First-principles data

* TiNiAgAl (F-43m): RPA@r2SCAN formation energy from the elements -0.15 eV atom⁻¹
* Zr2CrMnCo2 (Cmcm), +1.5% biaxial strain in the (100) plane: r2SCAN meta-GGA (remark: doubtful: it relaxed to a cell whose proportions differ from the given one's by over 8%) net magnetic moment μ 1.14 μ_B/atom
* TiNiFe2Ir2Al2 (P-4m2): SevenNet-l3i5 (machine-learned potential) (remark: not the ground state) elastic constant C44 104.9 GPa, Hill-averaged Poisson ratio 0.344, isotropic aggregate V_P 5.654 km/s, S-wave velocity of the polycrystalline material 2.761 km/s, elastic-constant Debye temperature T_D 392.9 K
* Ti3Si (Pm-3n): rev-vdW-DF2 formation energy from the elements -0.46 eV atom⁻¹
* CaBi2ZrO6 (R3): G0W0+BSE median energy of optical transitions 6.199 eV
* GaB3N3P (Amm2): r2SCAN meta-GGA DOS within ~0.2 eV of E_F 0.315 states/eV per atom
* Zr6GaSi (P-6m2), lattice parameters set to Ti6GaSi values: r2SCAN meta-GGA DOS within ~0.2 eV of E_F 0.500 states/eV per atom
* V3Mn4Ga (Pmmm): DFT (PBEsol) lattice parameter a 2.878 Å, b 4.022 Å, c-axis lattice parameter 8.026 Å, mass density 7.905 g/cm3, average nearest-neighbor distance 2.436 Å
* CoAl6Ge2 (P-6), -3% uniaxial strain along [11-20]: r2SCAN meta-GGA volume per atom 16.2 Å3/atom
* HfWO4 (P4/nmm): r2SCAN meta-GGA DOS within ~0.4 eV of E_F 0.684 states/eV per atom
* Ca2AgBiS4 (P2/m): r2SCAN meta-GGA reciprocal of the direction-averaged inverse hole effective mass 0.587 m_e, Voigt–Reuss–Hill shear modulus 30.51 GPa, E_Hill 79.10 GPa, Hill-averaged Poisson ratio 0.296, isotropic aggregate V_P 4.709 km/s
* Ga2In4P5As (P3m1): PET-OMAD-S (machine-learned potential) min. optical phonon freq. at Γ (imag. as negative) 33.07 1/cm
* BaSn3S4 (Cmmm), lattice parameters set to BaPb3S4 values: PET-OMat-S (machine-learned potential) bulk modulus B_0 41 GPa
* Ti3FePdNi3 (P4mm): HSE06 hybrid DFT net magnetic moment μ 0.88 μ_B/atom
* CuInSeS (C2), P1 order with 50% unlike pairs: r2SCAN meta-GGA total-energy difference E − E(ordered Cc) 67.85 meV atom⁻¹
* C4H4N8O2 (P21/c), at 1.5 GPa: HSE06+D3(BJ) min. optical phonon freq. at Γ (imag. as negative) 55.29 1/cm
* WC-type RuB: r2SCAN meta-GGA volume per atom 10.1 Å3/atom
* MnPt3Ni12 (P4/mmm): PET-OMat-S (machine-learned potential) elastic constant C44 117.5 GPa, Hill-averaged Poisson ratio 0.305, isotropic aggregate V_P 5.146 km/s, S-wave velocity of the polycrystalline material 2.725 km/s, elastic-constant Debye temperature T_D 397.0 K
* Sc4SbTe3 (P2/c): r2SCAN meta-GGA (remark: doubtful: it includes the strain energy of another functional's geometry) total-energy difference E − E(ordered I4/mmm) -0.909 meV atom⁻¹
* SrRuAs (P4/nmm): BEEF-vdW DOS within ~0.2 eV of E_F 0.628 states/eV per atom
* Cd3PbTe4 (P-43m): WC formation energy from the elements -0.18 eV atom⁻¹
* CaMn2C2 (Fddd), spins ferromagnetic: DFT-LDA DOS within ~0.2 eV of E_F 0.765 states/eV per atom, spin polarisation near the Fermi level -49.97 %, largest local magnetic moment (spin contribution) 0.701 Bohr magnetons
* Mn2FeCo (Amm2), ε_biax = +0.5% in the (001) plane: DFT (PBEsol) volume per atom 10.1 Å3/atom
* Au6ZnGa (Pmmm): vdW-DF3-opt2 theoretical electronic band gap 0.00 eV